- amorphous Ga2O3, Ga atom (bonded to 5 O; 3.57 Å from the defect) at interstitial H (charge -1; as H on metal; nearest metals Ga at 1.6 Å, Ga at 2.0 Å, Ga at 3.1 Å, Ga at 3.6 Å and Ga at 3.6 Å): LAK on r²SCAN geometries (remark: such values missed their lab check; a learned potential made the glass; usually not the lowest form at this charge) ⁷¹Ga C_Q 9.2 MHz
- a-In-Ga-O (cation ratio In:Ga = 1:5), Ga atom (bonded to 4 O; to 5 O without the defect; 2.28 Å from the defect) at interstitial H (charge +1; as a hydroxyl; nearest metals Ga at 2.3 Å, Ga at 2.6 Å, Ga at 2.8 Å, Ga at 2.8 Å and Ga at 2.8 Å): r2SCAN (remark: such values missed their lab check; a learned potential made the glass) ⁷¹Ga C_Q 17.8 MHz, electric field gradient asymmetry parameter 0.34